Simulation summary

r2SCAN+rVV10 run on CF4 adsorbed on aminated monoclinic HfO2(001), with 3.8 bridging NH2 and 3.8 bridging OH per nm², coverage 0.95 per nm², intact (remark: the surface is metastable, as it has a lower form) finished: shortest nonbonded distance from F of the adsorbed species to Hf of the substrate surface = 3.08 Å, largest Δr(C–F) upon adsorption = 0.009 Å